Calculated properties

Compound; Symmetry; Case; Theory; Remark; Result
rhombohedral YOF; R-3m; In on Y's site, with the pure elements as reservoirs; r²SCAN with HSE06 band edges; not checked against measurements; "defect formation energy at mid-gap 6.08 eV; energetically most favorable charge state, Fermi level halfway between VBM and CBM 0.00 e"
MgO; Fm-3m, #225; Ce_{Mg} defect, Δμ_i = 0 for all elements, relative to the elemental phases; r²SCAN with HSE06 band edges; "an unsure finite-size correction; not checked against measurements"; "defect formation energy at mid-gap 1.60 eV; energetically most favorable charge state, Fermi level halfway between VBM and CBM 2 e"
bixbyite In2O3; Ia-3, #206; Cd_{In} defect, 24d Wyckoff site, 6-fold oxygen coordination, average distance 2.19 Å, chemical potentials equal to those of the pure elements; rev-vdW-DF2 with HSE06 band edges; "a lower state may be missing; not checked against measurements"; "defect formation energy at mid-gap 2.98 eV; energetically most favorable charge state, Fermi level halfway between VBM and CBM -1 e"
alpha-GeSe; Pnma, #62; N_{Se} defect, Δμ_i = 0 for all elements, relative to the elemental phases; rev-vdW-DF2 with HSE06 band edges; not checked against measurements; "defect formation energy at mid-gap 1.43 eV; energetically most favorable charge state, Fermi level halfway between VBM and CBM -1 e"
ZrO2; P42/nmc; Sc on Zr's site, with the pure elements as reservoirs; HSE06 hybrid DFT; "a hybrid suits this metal reservoir poorly; not checked against measurements"; "defect formation energy at mid-gap 0.90 eV; energetically most favorable charge state, Fermi level halfway between VBM and CBM -1 e; defect formation energy ΔH_D,q (q = +1, E_F = E_V) 0.68 eV; defect formation energy ΔH_D,q (q = -1, E_F = E_V) 3.76 eV"
ScAl7N8; Cm, #8; O_{N} defect, ordered alloy, Wyckoff position 2a, neighbors: 3 Al + 1 Sc, mean distance 1.92 Å, elemental reservoirs; rev-vdW-DF2 with HSE06 band edges; not checked against measurements; "defect formation energy at mid-gap -2.72 eV; energetically most favorable charge state, Fermi level halfway between VBM and CBM 1 e"
3C-SiC; F-43m; Cu on Si's site, with the pure elements as reservoirs; HSE06 hybrid DFT; not checked against measurements; "defect formation energy at mid-gap 5.73 eV; energetically most favorable charge state, Fermi level halfway between VBM and CBM 0.00 e; defect formation energy ΔH_D,q (q = +1, E_F = E_V) 5.54 eV; defect formation energy ΔH_D,q (q = 0, E_F = E_V) 5.73 eV; defect formation energy ΔH_D,q (q = -1, E_F = E_V) 7.11 eV; defect formation energy ΔH_D,q (q = -2, E_F = E_V) 9.05 eV"
Y3Al5O12 garnet; -; As_{i} defect, Δμ_i = 0 for all elements, relative to the elemental phases; r²SCAN with HSE06 band edges; "a lower state may be missing; an unsure finite-size correction; not checked against measurements"; "defect formation energy at mid-gap 6.44 eV; energetically most favorable charge state, Fermi level halfway between VBM and CBM 3 e"
HfZrO4; Cmmm; Pb on Zr's site, with the pure elements as reservoirs; r²SCAN with HSE06 band edges; not checked against measurements; "defect formation energy at mid-gap 8.44 eV; energetically most favorable charge state, Fermi level halfway between VBM and CBM 0.00 e"
rutile SnO2; P42/mnm; Nb on Sn's site, with the pure elements as reservoirs; rev-vdW-DF2 with HSE06 band edges; not checked against measurements; "defect formation energy at mid-gap -4.44 eV; energetically most favorable charge state, Fermi level halfway between VBM and CBM 1 e"
ceria (CeO2); Fm-3m, #225; Cu_{i} defect, Δμ_i = 0 for all elements, relative to the elemental phases; HSE06 hybrid DFT; "a lower state may be missing; not checked against measurements"; "defect formation energy at mid-gap 1.50 eV; energetically most favorable charge state, Fermi level halfway between VBM and CBM 1 e; defect formation energy ΔH_D,q (q = +3, E_F = E_V) -2.66 eV; defect formation energy ΔH_D,q (q = +2, E_F = E_V) -2.04 eV; defect formation energy ΔH_D,q (q = +1, E_F = E_V) -0.31 eV"
polar orthorhombic HfO2; Pca2_1, #29; Mo_{i} defect, Δμ_i = 0 for all elements, relative to the elemental phases; HSE06 hybrid DFT; "a lower state may be missing; a hybrid suits this metal reservoir poorly; not checked against measurements"; "defect formation energy at mid-gap 5.21 eV; energetically most favorable charge state, Fermi level halfway between VBM and CBM 2 e; defect formation energy ΔH_D,q (q = +5, E_F = E_V) -7.01 eV; defect formation energy ΔH_D,q (q = +4, E_F = E_V) -5.63 eV; defect formation energy ΔH_D,q (q = +3, E_F = E_V) -3.63 eV; defect formation energy ΔH_D,q (q = +2, E_F = E_V) -0.86 eV"